First-principles data

HSE06 on r2SCAN geometries predicts that substitutional Sc solute on the In site at a coherent (111) twin boundary in InAs [F4̄3m] (a rotation twin, charge 0) (remark: not checked against measurements) has a segregation energy (on the site nearest the fault plane, negative if bound) of -0.037 eV.

PBEsol on r2SCAN geometries gives Ge_W at the unstable stacking fault along the 1/2[11̄1] slip path on (110) in W [Im3̄m] (remark: not checked against measurements) a segregation energy (on the site nearest the fault plane, negative if bound) of -0.931 eV.

PBEsol on r2SCAN geometries gives substitutional Be solute on the Al site at the (0001) growth fault (I1) in AlN [P6₃mc] (charge -1) (remark: not checked against measurements) a segregation energy (on the site nearest the fault plane, negative if bound, from the side of the polar fault on which the guest's energy is lower) of 0.271 eV and a segregation energy (on the lowest site near the fault, negative if bound, from the side of the polar fault on which the guest's energy is lower) of 0.009 eV.

RPBE on rescaled r2SCAN geometries (VASP) predicts that Al-site Os at the (111) ISF in Al [Fm3̄m] (remark: not checked against measurements; the reference site may not be converged) has a segregation energy (on the site nearest the fault plane, negative if bound) of 0.109 eV and a segregation energy (on the lowest site near the fault, negative if bound) of -0.097 eV.

HSE06 on r2SCAN geometries gives Al on C's site at the coherent twin boundary on (111) in SiC [F-43m] (a rotation twin, charge -1) (remark: not checked against measurements) a segregation energy (on the site nearest the fault plane, negative if bound, from the side of the polar fault on which the guest's energy is lower) of 0.095 eV and a segregation energy (on the lowest site near the fault, negative if bound, from the side of the polar fault on which the guest's energy is lower) of -0.004 eV.

PBEsol on r2SCAN geometries gives substitutional Pb solute on the Ru site at a coherent (111) twin boundary in Ru [Fm3̄m] (remark: not checked against measurements; the reference site may not be converged) a segregation energy (on the site nearest the fault plane, negative if bound) of 0.541 eV and a segregation energy (on the lowest site near the fault, negative if bound) of -0.047 eV.

r²SCAN gives germanium on a rhodium site at an antiphase domain boundary lying on (110) in RhAl [Pm3̄m] (with a shift of 1/2[1-11], after sliding sideways from the ideal structure) (remark: not checked against measurements) a segregation energy (on the site nearest the fault plane, negative if bound) of -1.481 eV.

r2SCAN+rVV10 on rescaled rev-vdW-DF2 geometries gives P_Ir in IrSi(011) (Si-terminated, site depth 0.8 Å) (axes b < a < c, P relaxes off the site) (remark: the same calculation in rev-vdW-DF2 missed its lab check on pure metals; metastable, as the impurity lies lower away from the site; reference state: a whole plane shifted sideways, so it may depend on the slab's size) a segregation energy (from the like site 3.5 Å deep, negative if this site is favored) of -0.89 eV.

RPBE on rescaled rev-vdW-DF2 geometries gives a single Cl dopant replacing a host atom 2.2 Å under the Ti(0001) surface (Cl relaxes off the site) (remark: the same calculation in rev-vdW-DF2 missed its lab check on pure metals; magnetic, but relaxed without spin; a whole plane shifted sideways, so it may depend on the slab's size; metastable, as a structure with a displaced host atom lies lower; reference state: a whole plane shifted sideways, so it may depend on the slab's size) a segregation energy (from the like site 4.5 Å deep, negative if this site is favored) of 0.04 eV.

PBEsol on r2SCAN geometries predicts that Li interstitial at the (0001) I1 stacking fault in GaN [P6₃mc] (charge +1) (remark: not checked against measurements) has a segregation energy (on the lowest site in the fault, negative if bound, from the side of the polar fault on which the guest's energy is lower) of -0.226 eV.

BEEF-vdW on rescaled rev-vdW-DF2 geometries predicts that Ag in place of one Si atom 3.1 Å below the Ni-terminated δ-Ni2Si(100) surface (axes b < a < c) (remark: the same calculation in rev-vdW-DF2 missed its lab check on pure metals) has a segregation energy (from the like site 3.5 Å deep, negative if this site is favored) of 0.02 eV.

HSE06 on r2SCAN geometries (VASP) gives tin on a gallium site at an antiphase domain boundary lying on (110) in GaP [F4̄3m] (after sliding sideways from the ideal structure, charge +1) (remark: not checked against measurements) a segregation energy (on the site nearest the fault plane, negative if bound) of -0.324 eV.

r²SCAN predicts that interstitial H at the I1 stacking fault on (0001) in ZnO [P63mc] (charge +1) (remark: not checked against measurements) has a segregation energy (on the lowest site in the fault, negative if bound, from the side of the polar fault on which the guest's energy is lower) of -0.015 eV.

BEEF-vdW on rescaled rev-vdW-DF2 geometries gives Ge in place of one Al atom in the top plane of the Al-terminated NiAl(100) surface (remark: the same calculation in rev-vdW-DF2 missed its lab check on pure metals) a segregation energy (from the like site 5.7 Å deep, negative if this site is favored) of -1.12 eV.

RPBE on rescaled rev-vdW-DF2 geometries predicts that one arsenic atom incorporated on the nickel sublattice of NiSi at 1.7 Å below the Ni/Si-terminated (111) face (axes b < a < c) (remark: the same calculation in rev-vdW-DF2 missed its lab check on pure metals; metastable, as the impurity lies over 1 eV lower away from the site; reference state: metastable, as a structure with a displaced host atom lies over 1 eV lower) has a segregation energy (from the like site 4.0 Å deep, negative if this site is favored) of -0.60 eV.

BEEF-vdW on rescaled rev-vdW-DF2 geometries predicts that B in place of one Ti atom 1.0 Å below the Si-terminated C49-TiSi2(021) surface (axes a < c < b, B relaxes off the site) (remark: the same calculation in rev-vdW-DF2 missed its lab check on pure metals; the real surface would probably be partly covered by its own adatoms; a host atom moved far off its site; metastable, as a structure with a displaced host atom lies lower; reference state: a host atom moved far off its site) has a segregation energy (from the like site 4.5 Å deep, negative if this site is favored) of -1.08 eV.